Ca4CdSn2 (space group #166), in the unit cell of Ca4ZnSn2 by r²SCAN => mean distance to the nearest neighbour 3.243 Å, mean distance from the Cd site to its 8 nearest neighbours 3.278 Å
CuCoCl3 (space group Cmc21) by rev-vdW-DF2 => density of states within about 0.2 eV of the Fermi level 0.285 states/eV per atom, spin polarisation near the Fermi level -93.04 %, largest spin moment on one atom 2.336 μB
InGaWO6 (space group #163), -0.5% [0001] uniaxial strain by B3PW91 => theoretical smallest direct gap 4.602 eV
Mg4ZnTe5 (space group R-3m) by N12 => density of states within about 0.2 eV of the Fermi level 0.195 states/eV per atom
BaFeSbO6 (space group #149), opposite spins on successive (0001) layers by GGA-PBEsol => net moment 0.00 μB/atom
MgS (space group #63) by HSE06 => theoretical smallest direct gap 4.207 eV
Au4AgSn (space group #65) by PET-MAD-S 1.6 (machine-learned potential) => volume 18.8 Å³/atom
Pb2Zn3SeTe4 (space group I4mm) by GGA-PBEsol => energy of formation -0.16 eV/atom
CsAcSe2 (space group P63/mmc) by HSE06 => density 5.551 g/cm³, mean distance to the nearest neighbour 3.272 Å, lattice constant a 4.614 Å, lattice constant c 16.80 Å, mean distance from the Se site to its 3 nearest neighbours 3.134 Å
Ir2Co8NiRu (space group #5) by GGA-PBEsol => density of states within about 0.4 eV of the Fermi level 1.431 states/eV per atom, spin polarisation near the Fermi level -21.47 %, largest spin moment on one atom 1.457 μB
Mg3Pd4Ga2 (space group #164) by r²SCAN => volume 15.4 Å³/atom
SnSiFe6Ge4 (space group P6/mmm) by PBEsol+DMFT => largest lasting moment of a d shell in the paramagnet 1.009 μB, largest instantaneous moment of a d shell 1.922 μB, mass enhancement of the quasiparticles 2.514
CsCuSe (space group #194) by PET-MAD-S 1.6 (machine-learned potential) => bulk modulus 34 GPa
Fe4Co8Ga3Si (space group #221) by PET-OMat-S (machine-learned potential) (remark: without LO-TO splitting) => top optical phonon 328 cm-1
CaAl2Po4 (space group #97) by TASK => hole mass (harmonic mean over directions) 0.253 m_e
AgAuGa2S8 (space group P-1) by r²SCAN => density 4.955 g/cm³, mean distance to the nearest neighbour 2.262 Å, lattice constant a 6.005 Å, lattice constant b 6.179 Å, lattice constant c 7.281 Å, mean distance from the S site to its first shell of neighbours 2.648 Å
Sr2ZnO2Cl2 (space group #12) by r²SCAN => energy of formation -2.55 eV/atom
HfPt2Se5Te (space group #156) by r2SCAN-L (remark: doubtful: it includes the strain energy of another functional's geometry) => energy of formation -0.66 eV/atom
Ba3ScO (space group Pm-3m) by WC => lowest optical phonon at the zone centre (negative if imaginary) 54.53 cm⁻¹
C6Br6 (space group #14) by rVV10 => energy of formation 0.00 eV/atom
OsHBr2Cl4 (space group #12), -1% (100) biaxial strain by HSE06+D3 => net moment 0.38 μB/atom
Co6LiZnGa4 (space group #139) by HSE06 => volume 11.3 Å³/atom
Ti4AgAl5 (space group #123), uniaxially strained by +2.4% along [001], zero transverse strain by EAM (force field) => energy relative to the unstrained cell 1.884 meV/atom, uniaxial stress, positive in tension 1.309 GPa
Cd4SSeTe2 (space group #115) by WC => hole mass (harmonic mean over directions) 0.126 m_e